DFT (r2SCAN) run on monoclinic Cs2Rb2Au2AsP in Pm finished: volume = 34 Å³ per atom
DFT (PBEsol) run on trigonal Hg3Zn3S2Te4 in P3m1 finished: formation energy = -0.3 eV per atom
LDA+SOC run on Fe2As2O7 in C2/m finished: density of states within about 0.4 eV of the Fermi level = 0.507 states/eV per atom, largest spin moment on one atom = 3.578 μB, largest orbital moment on one atom, in size = 0.072 μB
DFT (r2SCAN) run on orthorhombic VSiC2 in Pmn21 finished: density of states within about 0.2 eV of the Fermi level = 0.616 states/eV per atom
hybrid DFT (HSE06) run on trigonal silver dicyanamide finished: calculated band gap = 4.5 eV
DFT (LDA) run on W3Al in Pm-3n finished: calculated band gap = 0.0 eV
rigid-ion Morse (force field) run on tetragonal ordered Mg0.5Zn0.5O in I41/amd, -2.25% (001) biaxial strain finished: volume = 9 Å³ per atom
DFT (LDA) run on tetragonal ordered Sn0.375Si0.625 in I-42m (remark: without LO-TO splitting) finished: highest zone-center phonon = 460 cm⁻¹